Calculated properties

Calculations on MgCd2F6 [P-31m, No. 162] with r2SCAN meta-GGA yield a harmonic mean of the directional hole effective masses of 1.872 m0.